First-principles data

Compound  Space group  Case  Method  Remark  Result
a-InZnO (In:Zn = 1:5)  -  O atom (neighbours Zn at 1.96 Å (which has 4 O), Zn at 2.01 Å (5 O), Zn at 2.06 Å (5 O), In at 2.11 Å (4 O); 2.49 Å from the defect) at interstitial H (charge -1; as H on metal; nearest metals Zn at 1.7 Å, In at 1.9 Å, Zn at 2.7 Å, Zn at 2.8 Å and Zn at 3.0 Å)  DFT (r2SCAN)  not checked against measurements; a learned potential made the glass; usually not the lowest form at this charge; includes a lasting rearrangement of the glass; without the cell's charged background, about 0.2 eV higher per unit of positive charge; with the core hole its sign may differ  O 1s XPS binding energy shift (initial-state approximation) referenced to the mean of all O sites in the defect-free film -0.40 eV; initial-state O 1s core-level shift (CLS) from the same atom's binding energy in the pristine structure -0.48 eV
baddeleyite (ZrO2)  -  nitrogen substituting for oxygen next to hafnium substituting for zirconium, charge +4, at a 3-fold site of O, C1 symmetry, local vibrational mode: the highest of 2  DFT (r2SCAN)  its lab check passed, but had no case like this  harmonic vibrational frequency 1117 1/cm; harmonic vibrational frequency with the defect's ¹⁴N replaced by ¹⁵N 1095 1/cm
gaseous GaMeCl  -  name: chloro(methyl)gallium  G0W0@ωB97X-D3(BJ)//ωB97X-D3(BJ)  not checked against measurements  negative of the energy of occupied level 7 relative to vacuum, counted from the highest, degenerate levels grouped 14.7 eV; negative of the energy of occupied level 8 relative to vacuum, counted from the highest, degenerate levels grouped 14.8 eV; negative of the energy of occupied level 9 relative to vacuum, counted from the highest, degenerate levels grouped 22.6 eV; negative of the energy of occupied level 10 relative to vacuum, counted from the highest, degenerate levels grouped 24.3 eV; negative of the energy of occupied level 11 relative to vacuum, counted from the highest, degenerate levels grouped 26.6 eV; negative of the energy of occupied level 12 relative to vacuum, counted from the highest, degenerate levels grouped 26.8 eV
wurtzite AlN  P6_3mc  palladium substituting for aluminum, net spin 1 μB at charge +2 and 2 μB at charge +1  r2SCAN + one-dimensional multiphonon theory with HSE06 coupling  one charge would lose its carrier to a band; other routes probably dominate; such values missed their lab check badly, and real capture can be far faster  direct nonradiative multiphonon hole capture cross section at T = 300 K, initial charge state +1 1.8e-23 cm²
gaseous Ta(NEtMe)2  -  name: bis(ethylmethylamido)tantalum  G0W0@ωB97X-D3(BJ)//ωB97X-D3(BJ)  not checked against measurements  negative of the energy of occupied level 19 relative to vacuum, counted from the highest, degenerate levels grouped 24.0 eV; negative of the energy of occupied level 20 relative to vacuum, counted from the highest, degenerate levels grouped 27.3 eV
HfN  Fm-3m  P migration by the interstitial mechanism, at rest P takes a site of N and pushes that atom out, under 1 bar each of PH3 and H2, as if the solution stayed dilute and no compound formed  RPBE + harmonic transition-state theory on rescaled r2SCAN geometries and vibrations  not checked against measurements; the small cell strains the interstitial, raising its energy; the small cell strains the saddle, raising its energy  base-10 logarithm of the permeability in atoms per meter per second at 100 °C -96.2; base-10 logarithm of the permeability in atoms per meter per second at 400 °C -42.9; base-10 logarithm of the permeability in atoms per meter per second at 800 °C -18.1
interstitial N at the metastable form of the coincidence interface of RuAl(110) with O-terminated α-quartz SiO2(0001)  -  one solute atom per 1.26 nm², matched at 10:6 surface cells, rotated by 0°, SiO2 strained by 1.1% and -1%  RPBE  the same calculation in r2SCAN missed its lab check; an idealized interface, with no sites tried inside the SiO2; the partner has distorted; the clean interface may be only metastable; the host has moments that may be an artifact; the interface was relaxed in a higher electronic state; the conductor would break within itself first; the fracture surfaces are metastable; the bare oxygen-rich face may have a lower form  ΔW_sep per solute atom (Rice-Wang), solute on the RuAl fracture surface, negative for embrittlement -0.25 eV
Si dangling bond back-bonded to three O atoms near the interface of SiO2 on Si0.75Ge0.25(110) strained to Si  -  4.3 Å into the amorphous SiO2 from interface 2, total charge 0, reaction: Si-F + H2O → Si-OH + HF  r2SCAN+rVV10  one path at one site in one model; not checked against measurements  initial-state energy relative to the isolated neutral passivated site and gas-phase H2O -0.07 eV; energy of the transition state with respect to a lone neutral passivated site and a free H2O molecule 1.22 eV; EFS relative to isolated neutral passivated site + H2O(g) 0.47 eV
(101) surface of α-cristobalite SiO2 with 4.9 Q³ silanols per nm²  -  reaction B-O-H* + TiCl4 → B-O-TiCl3* + HCl (next cycle's ligand exchange; following O-H* + BCl3 → O-BCl2* + HCl and then O-BCl2* + H2O → O-BCl(OH)* + HCl and then O-BCl(OH)* + H2O → O-B(OH)2* + HCl; the grafted B is bonded to one O of the surface), 1.63 nm² cell  RPBE//r2SCAN+rVV10  not checked against measurements  reactant adsorption energy (negative if bound) 0.52 eV; energy of the separated products relative to the separated reactants 0.69 eV; energy of reaction ΔEr at the most favourable site studied (reactants and products both separated) 0.60 eV; energy of the adsorbed products relative to the separated reactants, prior to desorption 0.98 eV; desorption energy E_des of the gaseous product -0.29 eV
step HCOOH* → CHOH* + O* on hfac-precovered Rh(111) (1.3 hfac/nm²)  -  1.57 nm² cell, hfac: hexafluoroacetylacetonate  optB88-vdW//rev-vdW-DF2  the same calculation in rev-vdW-DF2 missed its lab check on clean surfaces' barriers; the barrier may be too high, as the path starts above the reactants' lowest state; any barrier to entering the layer is left out  ETS − E(gas-phase reactant) 0.10 eV
reaction Si2H6* → 2 SiH3* on Si-terminated tetragonal WSi2(112) precovered with 9.6 CO per nm²  -  1.24 nm² cell  RPBE//rev-vdW-DF2  the surface itself rearranges; the layer rearranges into a lower form than its reference; an adsorbed state may be short-lived; the layer has a lower arrangement that the search missed; the saddle has no imaginary mode on a rigid slab; counts from the reactant's rearranged layer; the top may be too high, as its layer is in a higher form than the reactant's; the search may have missed a lower arrangement of the layer; may include a further rebuilding of the surface; the layer is metastable; DFT didn't follow the whole path; the reactant is unbound in this method, so this means little  transition-state energy relative to the adsorbed reactant 2.20 eV
monoclinic HfO2  -  technetium substituting for hafnium, charge +1, spin 1, about C1 symmetry, nucleus: O with 1 Tc at 1.97 Å and 2 Hf at 2.11 to 2.15 Å, 1.97 Å from the atom with the most spin  hybrid DFT (HSE06)  -  isotropic hyperfine parameter a for ¹⁷O -2.22 MHz; axial component of the ¹⁷O hyperfine tensor, (A∥ − A_iso)/2 -6.61 MHz; electric quadrupole interaction constant eQV_zz/h of O-17 -5.03 MHz; ηQ 0.13; net spin within the atom's Voronoi cell 0.111 electrons; net s-electron spin within the atom's projector augmented-wave sphere 0.001 electrons
cubic WN  Pm-3m  one C atom captured by the W monovacancy, C next to 5 W, including the vacancy's formation, C taken from diamond, removed W referred to the pure element  DFT (r2SCAN)  not checked against measurements  energy of solution ΔE_sol (ZPE not included) 3.19 eV
(2×1) Si(100) with H on every dimer atom, one each  -  etch step (*Si)2(*SiH)Si(OH) + OH(g) → Si-O-Si, with the radical bridging the two atoms whose bond has parted (OH• breaking the Si-Si back bond), 1.18 nm² cell  RPBE//r2SCAN+rVV10  not checked against measurements  energy of reaction, separated reactants to product -1.83 eV
bare NiAl(110) surface  -  ordered monolayer of the carboxylic acid C9H18O2 (R-COOH → RCOO* + ½ H2, R = octyl), 3.46 molecules per nm², 2 per cell  BEEF-vdW on rev-vdW-DF2 geometries  not checked against measurements  reaction energy per molecule relative to the uncoated surface and gas-phase molecules (negative = favorable) -1.89 eV; work function Φ of the uncoated substrate 4.89 eV
reaction AlH3(N(CH3)3)* → AlH3* + N(CH3)3* on Ru(0001) precovered with 3.1 Me-amd per nm²  -  1.59 nm² cell, Me-amd: N,N'-dimethylacetamidinate  harmonic transition-state theory on r2SCAN+rVV10//rev-vdW-DF2  the same calculation in rev-vdW-DF2 missed its lab check on clean surfaces' barriers; the barrier may be too high, as the path starts above the reactants' lowest state; may be too fast, as any rise to the separated fragments isn't counted  decadic logarithm of the forward rate coefficient in s⁻¹ at 200 °C 4.2; decadic logarithm of the forward rate coefficient in s⁻¹ at 300 °C 5.8; decadic logarithm of the forward rate coefficient in s⁻¹ at 400 °C 7.0; log10 of the reactive sticking coefficient at 300 °C, neglecting site blocking by the layer 0.0